Calculations on hexagonal Si3N4(0001) with a cubic Si(111) overlayer with r2SCAN+rVV10 yield an interfacial work of separation of 2.73 J m-2 and an interface dipole Δ of 0.02 eV.
Calculations on ScTaFeRu [F-43m] with r2SCAN + spin-orbit coupling yield a m_L(Fe) with spins along the c direction of 0.021 μB and an orbital magnetic moment of iron with spins along the a axis of 0.018 μB.
Calculations on Cr4CaC4 [I4/m, #87] with DFT-r2SCAN yield a Curie–Weiss θ of 243 K.
Calculations on FeLiAs [P4/nmm, #129] with r2SCAN + spin-orbit coupling yield a magnetocrystalline anisotropy constant of 0.21 MJ/m³ and a magnetocrystalline anisotropy (MCA) of 0.060 meV per magnetic atom.
With r2SCAN+U, we obtain for Mn2S3O12 [R-3, #148] (at 600 kelvin) a frequency below which phonons contribute 90% of κ_L in 100 nm grains of 203 cm⁻¹.
With DFT-HSE06, we obtain for As on C's site next to As on C's site in C [Fd-3m] a total magnetization for charge state q = +2 of 0 μB.
With r2SCAN shifted to the HSE06 gap, we obtain for IrCaAsO6 [P-31c, #163] a direct optical absorption coefficient α at λ = 589 nm of 27 per μm.
Calculations on Al3BN4 [Cm, #8] with DFT-r2SCAN (remark: signs depend on the cell's orientation) yield a second harmonic generation (SHG) coefficient d11 of 1.87 pm/V, a second harmonic generation (SHG) coefficient d33 of -1.85 pm/V, a second harmonic generation (SHG) coefficient d13 of 1.08 pm/V, a second harmonic generation (SHG) coefficient d32 of 0.83 pm/V, a second harmonic generation (SHG) coefficient d31 of 0.63 pm/V and a second harmonic generation (SHG) coefficient d12 of -0.44 pm/V.
Calculations on MgTaNbO6 [P21212] with DFT-r2SCAN yield a root-mean-square displacement of Mg along one axis at 298 K of 0.074 angstrom, a root-mean-square displacement of Ta along one axis at 298 K of 0.057 angstrom, a root-mean-square displacement of Nb along one axis at 298 K of 0.058 angstrom and a root-mean-square displacement of O along one axis at 298 K of 0.074 angstrom.
Calculations on substitutional Cu on the Mg site (Cu_Mg) in β-Mg2P2O7 [C2/m, #12] with DFT-HSE06 yield a (0/+) defect level above the top of the valence band of 0.23 eV and a (0/+) defect level below the bottom of the conduction band of 7.26 eV.
Calculations on Ag2BaSiSe3S [P1, #1] with r2SCAN+rVV10 yield a root-mean-square displacement of Ag along one axis at 298 K of 0.176 angstrom, a root-mean-square displacement of Ba along one axis at 298 K of 0.116 angstrom, a root-mean-square displacement of Si along one axis at 298 K of 0.100 angstrom, a root-mean-square displacement of Se along one axis at 298 K of 0.114 angstrom and a root-mean-square displacement of S along one axis at 298 K of 0.116 angstrom.
With r2SCAN with HSE06 band edges, we obtain for interstitial Nb (Nb_i) in NbLuO4 [P2/c, #13] a (4+/5+) defect level above the top of the valence band of 1.82 eV, a (4+/5+) defect level below the bottom of the conduction band of 3.15 eV, a (3+/4+) defect level above the top of the valence band of 2.51 eV, a (3+/4+) defect level below the bottom of the conduction band of 2.46 eV, a (2+/3+) defect level above the top of the valence band of 3.15 eV and a (2+/3+) defect level below the bottom of the conduction band of 1.82 eV.
With r2SCAN + spin-orbit coupling, we obtain for ordered MnSe1.5S0.5 [Pm, #6] a magnetocrystalline anisotropy constant of 0.55 MJ/m³, a magnetocrystalline anisotropy (MCA) of 0.21 meV per magnetic atom, an anisotropy field B_a of 2.4 T, a dimensionless magnetic hardness (κ) of 1.43 and an upper bound on (BH)_max of 67 kJ/m³.
Calculations on Al3CoY2 [R-3m, #166] with r2SCAN + spin-orbit coupling yield a m_L(Y) with the spin axis along [0.50 1 0.66] of -0.004 μB, a m_L(Co) with the spin axis along [0.50 1 0.66] of 0.077 μB and an orbital magnetic moment of yttrium with spins along the a axis of 0.001 μB.
Calculations on Sn on Sb's site in Ge3Sb2O9 [P63/m] with r2SCAN+rVV10 with HSE06 band edges yield a classical energy barrier to non-radiative electron capture by the defect in charge state 0 of 0.74 eV.
Calculations on K6FeF12 [R-3] with r2SCAN+U yield a hole effective mass m_h* in the (001) plane of 42 m0.
With r2SCAN + spin-orbit coupling, we obtain for CoTi2As [P21/m, #11] a magnetocrystalline anisotropy constant of 0.0017 MJ/m³ and a magnetocrystalline anisotropy (MCA) of 0.0006 meV per magnetic atom.
With DFT-r2SCAN, we obtain for Y5Rh2Ir [Pbam] an electric field gradient (EFG) V_zz at iridium nuclei of -25.8 ×10²¹ V/m², a η_Q(Ir) of 0.98, an Ir quadrupolar coupling constant C_Q (absolute value) of 508 MHz and a max. NQR freq. (Ir) of 292 MHz.
With G0W0@PBE, we obtain for V4Ba2Te3O18 [C2/c, #15] (geometry: r2SCAN) a theoretical band gap of 4.67 eV.
Calculations on ErPbNaCl6 [P-31c, #163] with DFT-HSE06 (remark: 4f levels left out) yield a theoretical band gap in the presence of spin-orbit coupling of 4.17 eV and a theoretical direct gap E_g,dir with spin-orbit coupling included of 4.24 eV.
With r2SCAN + spin-orbit coupling, we obtain for YV2Fe5Co5 [Imm2] a m_L(Y) with spins along the c direction of -0.014 μB and a μ_orb of Y (spins ∥ b) of -0.012 μB.
Calculations on PtCo2Zr2 [P4/mbm, #127] with r2SCAN + spin-orbit coupling yield a magnetocrystalline anisotropy constant of -1.01 MJ/m³ and a magnetocrystalline anisotropy (MCA) of -0.25 meV per magnetic atom.
Calculations on Rh2PtGa3 [P-3m1] with DFT-r2SCAN yield an electric field gradient (EFG) V_zz at platinum nuclei of 1.12 ×10²¹ V/m² and a η_Q(Pt) of 0.00.
With r2SCAN + spin-orbit coupling, we obtain for GdI3·9H2O [Pmmn, #59] a magnetocrystalline anisotropy constant of 0.0031 MJ/m³ and a magnetocrystalline anisotropy (MCA) of 0.0075 meV per magnetic atom.